KLiSn2Br6 (potassium lithium tin bromide) in R3; r2SCAN+D3(BJ)-ATM; mean electron mass 0.68 m_e
Ga2Al2PBi3 in Amm2; LDA; density of states within about 0.2 eV of the Fermi level 0.086 states/eV per atom
LaAuSe2 in Pnnm, -4.5% biaxial strain in the (010) plane, other dimensions held; PET-OMat-S+D3(BJ) (machine-learned potential); lowest optical phonon at the zone centre (negative if imaginary) -37.62 cm⁻¹
InGa4As4Bi in Imm2; SCAN (remark: doubtful: it includes the strain energy of another functional's geometry); energy of formation -0.24 eV/atom
YCuNiB2C in I-4m2; LAK; energy of formation -0.38 eV/atom
Ag-Zn-Cd compound Ag2ZnCd in I-4m2; HSE06; density of states within about 0.2 eV of the Fermi level 0.219 states/eV per atom; mean Fermi velocity 13.36 10⁵ m/s
FrInO2 in I-42d, +2% uniaxial strain along [100]; r2SCAN; lowest optical phonon at the zone centre (negative if imaginary) 58.17 cm⁻¹; mean electronic relative permittivity 3.737; long-wavelength refractive index (mean over directions) 1.933
Al7NAs6 in R3m; PET-OMat-S (machine-learned potential); energy of formation -0.43 eV/atom
B2NP in Pmn21; GFN1-xTB (tight binding); hole mass (harmonic mean over directions) 0.407 m_e; shear modulus (Hill average) 187.8 GPa; Young's modulus (Hill average) 442.8 GPa; Poisson's ratio (Hill average) 0.179; Vickers hardness (empirical estimate) 28.36 GPa
Cd3HgSe2Te2 in P3m1; rev-vdW-DF2; elastic constant C44 9.42 GPa; Poisson's ratio (Hill average) 0.370; longitudinal speed of sound in a polycrystal 3.040 km/s; transverse speed of sound in a polycrystal 1.381 km/s; elastic Debye temperature 144.2 K
K3Tl2InO6 (potassium thallium indium oxide) in C2/m; MACE-MPA-0 (machine-learned potential); lowest optical phonon at the zone centre (negative if imaginary) 63.76 cm⁻¹
Li2AlGaSe4 in I-4; PBEsol; elastic Debye temperature 246.1 K
chalcopyrite AgGaTe2; AM05; energy of formation -0.21 eV/atom; vs experimental value: formation enthalpy = -119.6 kJ/mol (298 K, EMF)
Al3PSb2 in I-4m2, +1% biaxial strain in (110), no Poisson relaxation; TASK; calculated band gap 1.82 eV
HfPtS2 in R-3m; r2SCAN; resistivity times mean free path, ρλ (in the basal plane) 20.75 10⁻¹⁶ Ω m²; resistivity times mean free path, ρλ (along c) 16.53 10⁻¹⁶ Ω m²
MAX-phase Nb2GaC, -0.75% (0001) biaxial strain; r2SCAN+D3(BJ)-ATM+SOC; density of states within about 0.2 eV of the Fermi level 0.405 states/eV per atom; energy relative to the unstrained cell 1.351 meV/atom; mean in-plane stress, positive in tension -2.202 GPa
K2ThSnSe4 (potassium thorium tin selenide) in P2/m; PET-MAD-S 1.6+D3(BJ) (machine-learned potential); energy of formation -1.53 eV/atom
Ca2AlBiO6 (calcium aluminum bismuth oxide) in I4/m; PBEsol; static permittivity 35.4
CaSO4 in Pmn21; HSE06+BSE; binding energy of the lowest direct exciton 1.430 eV; energy of the lowest bright exciton 6.876 eV; refractive index at 589 nm with excitons 1.646; vs experimental value: CaSO4 (phase not stated): refractive index = 1.57 (single crystal, visible region)
Ba2YAgO4 (barium yttrium silver oxide) in P4/mmm; PBEsol; volume 19.7 Å³/atom
KInS in Pnma; PBEsol; volume 26.6 Å³/atom
SnGe6Pb in R3m; r2SCAN; density 5.974 g/cm³; mean distance to the nearest neighbour 2.543 Å; lattice constant a 4.163 Å; lattice constant c 42.31 Å; mean distance from the Pb site to its 4 nearest neighbours 2.791 Å
H4PF in P-43m; r2SCAN; mean electronic relative permittivity 3.027; long-wavelength refractive index (mean over directions) 1.740; birefringence (extraordinary less ordinary index) 0.000
Nb2CP2 in C2/m; rVV10; mean distance from the Nb site to its 3 nearest neighbours 2.241 Å
Zn3V2O8 (zinc vanadium oxide) in P-1; r2SCAN; lattice constant a 5.247 Å; lattice constant b 5.276 Å; lattice constant c 6.722 Å; density 4.426 g/cm³; mean distance to the nearest neighbour 1.768 Å; vs experimental value: Zn3V2O8 (Cmce): density = 5000 kg/m³
Mg-Li compound Mg2Li in C2/c; PBEsol; energy of formation -0.03 eV/atom
Sr3Ca3GeS8 in R-3m; LDA (remark: doubtful: it includes the strain energy of another functional's geometry); energy of formation -1.86 eV/atom
PdPt2Bi2 in R-3m; HISS; bulk modulus 122 GPa
BaCdOSe in P63mc; DD-PBE0; calculated band gap 2.93 eV
Cs2PoBr2Cl4 in I4/mmm; HSE06 (remark: doubtful: it includes the strain energy of another functional's geometry); energy of mixing from Cs2PoBr6 and Cs2PoCl6 in the Fm-3m structure 2.265 meV/atom
Ca-Zn-In compound Ca4ZnIn in P4/mmm; HSE06; calculated band gap 0.00 eV
SrCaBiSbO6 in R3; PBEsol; elastic constant C44 51.66 GPa; highest zone-centre vibration of the computed cell 650.4 cm⁻¹; Poisson's ratio (Hill average) 0.306; longitudinal speed of sound in a polycrystal 5.559 km/s; transverse speed of sound in a polycrystal 2.941 km/s; elastic Debye temperature 402.5 K